{"compound": "near-interfacial V_O center in the SiO2 (amorphous)/β-Ga2O3(-201) stack", "system": "1.0 Å into the β-Ga2O3 from interface 1, at a site bonded to 3 Ga + 1 Si", "method": "HSE06", "remark": "one site in one model; shallow levels aren't counted", "preferred charge state for Fermi level at VBM (β-Ga2O3) [e]": 2, "favoured charge state q at EF = E_CBM of β-Ga2O3 [e]": 0.00}
{"compound": "near-interfacial V_O center in the Al2O3 (amorphous)/β-Ga2O3(-201) stack", "system": "6.0 Å into β-Ga2O3 from interface 1", "method": "HSE06", "remark": "one site in one model; shallow levels aren't counted", "preferred charge state for Fermi level at VBM (β-Ga2O3) [e]": 2, "favoured charge state q at EF = E_CBM of β-Ga2O3 [e]": 0.00}